Simulation summary

α-quartz SiO2 (space group P3221), N on O's site next to a vacancy of O, charge -1, atom: O with 2 Si at 1.61 to 1.67 Å, 2.5 Å from the defect / r2SCAN meta-GGA / Bader charge of O (ground state): -1.62 e / change in the Bader charge of O (from the perfect crystal): 0.00 e